Computed values

r²SCAN+rVV10 with PBEsol's Born charges and ε∞ run on rutile cell of 8 TiO2 formula units with 4 Ti replaced with Ga and 2 O atoms removed, configuration: lowest energy found, geometry: stress-free, space group: P1, axes: ideal rutile with a ≤ b, single domain, 0 K, fixed strain (remark: this method missed its lab check; the rutile cell is probably only metastable; undoped rutile TiO2 comes out much too soft) finished: lowest principal value of the static dielectric constant κ = 21.2, middle eigenvalue of ε_static = 25.2, static dielectric constant κ along the highest-permittivity principal axis = 36.3
DFT (PBEsol) run on perovskite-phase SrHfO3 with 1 magnesium and 2 tantalum co-substituted for hafnium in every 8 formula units, lowest arrangement found, stress-free, space group P-1, pseudocubic axes a ≤ b ≤ c, single domain at 0 K and fixed strain (remark: the same calculation in r2SCAN+rVV10 missed its lab check) finished: lowest principal value of the static dielectric constant κ = 29.7, middle eigenvalue of ε_static = 32.1, static dielectric constant κ along the highest-permittivity principal axis = 39.5
DFT-LDA run on anatase TiO2 with 2 Gd for Ti and 1 O vacancy in 12 formula units, lowest arrangement found, stress-free, space group P1, the ideal anatase cell's axes a ≤ b, single domain at 0 K and fixed strain (remark: the same calculation in r2SCAN+rVV10 missed its lab check; the anatase cell is partly reconstructed) finished: lowest principal value of the static dielectric constant κ = 22.5, middle eigenvalue of ε_static = 24.5, static dielectric constant κ along the highest-permittivity principal axis = 31.9
DFT (PBEsol) run on perovskite-phase BaTiO3 with 1 aluminum and 1 tantalum co-substituted for titanium in every 8 formula units, most stable arrangement identified, unstressed, Cm (No. 8), pseudo-cubic frame a ≤ b ≤ c, mechanically clamped monodomain at 0 K (remark: the same calculation in r2SCAN+rVV10 missed its lab check; the cell is polar, so this may be a frozen ferroelectric's response) finished: lowest principal value of the static dielectric constant κ = 42.5, middle eigenvalue of ε_static = 73.2, static dielectric constant κ along the highest-permittivity principal axis = 78.6
DFT-LDA run on SrHfO3 (perovskite), (001) film coherently strained by -1% in plane, P21/m, pseudocubic frame with a ≤ b, monodomain at 0 K and fixed strain (remark: not checked against measurements) finished: lowest principal value of the static dielectric constant κ = 23.4, middle eigenvalue of ε_static = 26.6, static dielectric constant κ along the highest-permittivity principal axis = 29.7
DFT (PBEsol) run on 8-formula-unit SrTiO3 perovskite supercell with 1 Zn substituted for Ti and 2 La for Sr, stress-free P1 cell, most stable ordering found, pseudocubic frame with a ≤ b ≤ c, single-domain state at 0 K, strain held fixed (remark: the same calculation in r2SCAN+rVV10 missed its lab check; the cell is polar, so this may be a frozen ferroelectric's response; omits the quantum motion that keeps real SrTiO3 non-polar) finished: lowest principal value of the static dielectric constant κ = 87.9, middle eigenvalue of ε_static = 117, static dielectric constant κ along the highest-permittivity principal axis = 150
DFT-LDA run on (110)-oriented TiO2/SnO2 superlattice in the rutile structure, 2/2 cation-layer stacking, stress-free P-1 structure, ideal rutile axes, a ≤ b, monodomain, clamped-cell response at 0 K (remark: the same calculation in r2SCAN+rVV10 missed its lab check; undoped rutile TiO2 comes out much too soft) finished: lowest principal value of the static dielectric constant κ = 20.4, middle eigenvalue of ε_static = 23.6, static dielectric constant κ along the highest-permittivity principal axis = 113
DFT-LDA run on anatase-type TiO2 containing 2 oxygen vacancies and 2 Ti-site Zn for every 8 formula units, lowest-energy arrangement identified, zero stress, space group P21, ideal anatase setting with a ≤ b, monodomain, clamped (constant-strain) response at 0 K (remark: the same calculation in r2SCAN+rVV10 missed its lab check; the anatase cell is probably only metastable; the anatase cell is partly reconstructed) finished: lowest principal value of the static dielectric constant κ = 15.8, middle eigenvalue of ε_static = 25.3, static dielectric constant κ along the highest-permittivity principal axis = 33.4